Computed values

Crystal, Symmetry, Functional, Absorption cross section per unit volume of a small sphere in water from 400 to 700 nm [μm²/μm³], Absorption cross section per unit volume of a small sphere in water from 700 to 1350 nm [μm²/μm³]
Y3AuO, Cmcm, DFT (r2SCAN), 29, 6.3